At the r2SCAN level, an In atom (neighbours O at 2.05, 2.10, 2.14, 2.16 and 2.58 Å; nearest metal Zn at 3.07 Å; 2.85 Å from the defect) at an O vacancy holding two H (charge +1; as one H on metal and a hydroxyl; the missing O was bonded to 1 In, 1 Ga and 1 Zn; nearest metals Ga at 1.7 Å, Zn at 2.0 Å, Zn at 2.9 Å, In at 3.0 Å and In at 3.6 Å) in amorphous InGaZnO4 of low density (5.24 g/cm³) (remark: not checked against measurements; a learned potential made the glass; this method's Ga and In couplings were 30 to 70% too small in two measured radicals; the isotropic part lacks core polarization) shows a ¹¹⁵In hyperfine tensor average (Axx + Ayy + Azz)/3 of 349 MHz, an A_min(¹¹⁵In) (hyperfine principal value of smallest magnitude) of 347 MHz, a principal ¹¹⁵In hyperfine coupling constant of intermediate magnitude of 348 MHz and a ¹¹⁵In hyperfine coupling tensor principal component (largest in magnitude) of 352 MHz.